r2SCAN run on Fe1 Ni6 Os1 (#12) finished: DOS near EF (about ±0.4 eV) = 1.026 states/eV per atom, electron spin polarization in an energy window around EF = -29.70 %, largest atomic spin magnetic moment = 3.254 μ_B